When Y6O (space group P-31m) (on the lattice of Sc6O) is calculated with LDA, the average DOS within approximately ±0.2 eV of the Fermi level is 1.076 states/eV per atom. We ran MS-B86bl on Mo2Cr3Fe (space group R-3m) (at 8 GPa) and found that its average DOS within approximately ±0.2 eV of the Fermi level is 1.285 states/eV per atom. When vanadium monoxide (VO) (space group P4/nmm) is calculated with LDA, the average DOS within approximately ±0.2 eV of the Fermi level is 0.676 states/eV per atom and the ⟨v_F⟩ is 3.821 10⁵ m/s. When VNi5 (space group Cmmm) is calculated with MGGAC, the average DOS within approximately ±0.2 eV of the Fermi level is 1.044 states/eV per atom. When Ta2Al (space group P-62m) is calculated with HSE06, the average DOS within approximately ±0.2 eV of the Fermi level is 0.785 states/eV per atom. We ran LDA on Nb4C2PS (space group P-6m2) and found that its average DOS within approximately ±0.2 eV of the Fermi level is 0.413 states/eV per atom. When anti-CdI2-type dititanium oxide (+1.5% shear strain between [11-20] and [1-100]) is calculated with rVV10, the average DOS within approximately ±0.2 eV of the Fermi level is 0.360 states/eV per atom, the ⟨v_F⟩ is 3.791 10⁵ m/s, the strain-induced change in total energy is 1.021 meV atom⁻¹ and the shear stress component is 1.738 GPa. When TiPd2 (space group I4/mmm) (-3% uniaxial strain along [001], other dimensions held) is calculated with HSE06, the average DOS within approximately ±0.2 eV of the Fermi level is 0.463 states/eV per atom, the ⟨v_F⟩ is 3.983 10⁵ m/s, the strain-induced change in total energy is 10.82 meV atom⁻¹ and the uniaxial stress σ (positive in tension) is -7.929 GPa. We ran r2SCAN+rVV10 on Sn2ZrS4Te2 (space group P3m1) and found that its average DOS within approximately ±0.2 eV of the Fermi level is 0.176 states/eV per atom, its Hill shear modulus is 17.42 GPa, its VRH Young's modulus is 44.22 GPa, its C11 is 100.1 GPa, its C12 is 33.38 GPa and its C13 is 11.75 GPa. When SrPdNi (space group Imma) is calculated with SCAN, the average DOS within approximately ±0.2 eV of the Fermi level is 0.657 states/eV per atom. We ran r²SCAN on ScCuSi (space group P-62m) and found that its average DOS within approximately ±0.2 eV of the Fermi level is 0.169 states/eV per atom. We ran r²SCAN on NdScSi (space group I4/mmm) and found that its average DOS within approximately ±0.2 eV of the Fermi level is 1.976 states/eV per atom, its spin polarization near E_F is 91.08 % and its highest spin moment of any atom is 3.470 μB. We ran WC on NbRu2 (space group P-6m2) and found that its average DOS within approximately ±0.2 eV of the Fermi level is 1.017 states/eV per atom. We ran HSE06 on Y2Ir2In (space group Immm) and found that its average DOS within approximately ±0.2 eV of the Fermi level is 0.454 states/eV per atom. We ran r2SCAN+SOC on ScRuGa (space group Imma) and found that its average DOS within approximately ±0.2 eV of the Fermi level is 0.669 states/eV per atom. We ran optPBE-vdW on Zr2S (space group P63/mmc) and found that its average DOS within approximately ±0.2 eV of the Fermi level is 0.454 states/eV per atom.